DFT results

## Ba₄SiBr₄ (#12)
r2SCAN+rVV10 results
conduction-band density-of-states effective mass: 0.60 mₑ
effective density of states in the conduction band at room temperature: 1.2e+19 per cm³
energy separation to the next conduction band: 0.90 eV
valence-band hole effective mass: 1.8 mₑ
hole DOS mass mdh: 3.9 mₑ
effective DOS Nv (T = 300 K): 1.9e+20 per cm³

## CsSBr₂ (#5)
r2SCAN+rVV10 results
conduction-band density-of-states effective mass: 5.5 mₑ
effective density of states in the conduction band at room temperature: 3.3e+20 per cm³
energy separation to the next conduction band: 0.34 eV
valence-band hole effective mass: 2.6 mₑ
hole DOS mass mdh: 3.0 mₑ
effective DOS Nv (T = 300 K): 1.3e+20 per cm³

## Cs2KIrO6 (Fm-3m)
r²SCAN results
conduction-band density-of-states effective mass: 2.7 mₑ
effective density of states in the conduction band at room temperature: 1.1e+20 per cm³
energy separation to the next conduction band: 0.35 eV
valence-band hole effective mass: 7.8 mₑ
hole DOS mass mdh: 21 mₑ
effective DOS Nv (T = 300 K): 2.3e+21 per cm³

## InIrS (#31)
r²SCAN results
conduction-band density-of-states effective mass: 0.96 mₑ
effective density of states in the conduction band at room temperature: 2.4e+19 per cm³
energy separation to the next conduction band: 0.34 eV
valence-band hole effective mass: 0.90 mₑ
hole DOS mass mdh: 1.3 mₑ
effective DOS Nv (T = 300 K): 3.5e+19 per cm³

## AcAgHg₂F₈ (#119)
r²SCAN results
conduction-band density-of-states effective mass: 0.48 mₑ
effective density of states in the conduction band at room temperature: 8.4e+18 per cm³
energy separation to the next conduction band: 2.76 eV
valence-band hole effective mass: 37 mₑ
hole DOS mass mdh: 20 mₑ
effective DOS Nv (T = 300 K): 2.2e+21 per cm³

## Ag₂AlGeS₄ (#82)
r²SCAN results
conduction-band density-of-states effective mass: 3.9 mₑ
effective density of states in the conduction band at room temperature: 1.9e+20 per cm³
energy offset of the next same-spin conduction band: 1.29 eV
valence-band hole effective mass: 2.0 mₑ
hole DOS mass mdh: 2.8 mₑ
effective DOS Nv (T = 300 K): 1.2e+20 per cm³

## K₂ThMo₃O₁₂ (#15)
r²SCAN results
conduction-band density-of-states effective mass: 6.2 mₑ
effective density of states in the conduction band at room temperature: 3.9e+20 per cm³
energy separation to the next conduction band: 0.01 eV
valence-band hole effective mass: 10 mₑ
hole DOS mass mdh: 9.9 mₑ
effective DOS Nv (T = 300 K): 7.8e+20 per cm³

## RbRuF5 (C2/c)
r²SCAN results
conduction-band density-of-states effective mass: 26 mₑ
effective density of states in the conduction band at room temperature: 3.3e+21 per cm³
energy offset of the next same-spin conduction band: 0.31 eV
valence-band hole effective mass: 9.9 mₑ
hole DOS mass mdh: 17 mₑ
effective DOS Nv (T = 300 K): 1.8e+21 per cm³

## MnSc₂ZrS₆ (#146)
r²SCAN results
conduction-band density-of-states effective mass: 3.3 mₑ
effective density of states in the conduction band at room temperature: 1.5e+20 per cm³
energy offset of the next same-spin conduction band: 0.04 eV
valence-band hole effective mass: 3.1 mₑ
hole DOS mass mdh: 4.3 mₑ
effective DOS Nv (T = 300 K): 2.2e+20 per cm³

## CsMgPuS3 (Cmcm)
r2SCAN+rVV10 results
conduction-band density-of-states effective mass: 20 mₑ
effective density of states in the conduction band at room temperature: 2.3e+21 per cm³
energy offset of the next same-spin conduction band: 0.00 eV
hole DOS mass mdh: 27 mₑ
effective DOS Nv (T = 300 K): 3.6e+21 per cm³
VB1–VB2 splitting in the spin channel of the VBM: 0.00 eV

## C₂H₆O₂N₄ (#14)
r2SCAN+rVV10 results
conduction-band density-of-states effective mass: 3.2 mₑ
effective density of states in the conduction band at room temperature: 1.4e+20 per cm³
energy separation to the next conduction band: 0.00 eV
valence-band hole effective mass: 6.5 mₑ
hole DOS mass mdh: 13 mₑ
effective DOS Nv (T = 300 K): 1.2e+21 per cm³

## C16H8Cl2N2O2S2 (P-1)
r2SCAN+rVV10 results
conduction-band density-of-states effective mass: 2.5 mₑ
effective density of states in the conduction band at room temperature: 1e+20 per cm³
energy separation to the next conduction band: 1.48 eV
valence-band hole effective mass: 2.6 mₑ
hole DOS mass mdh: 3.6 mₑ
effective DOS Nv (T = 300 K): 1.7e+20 per cm³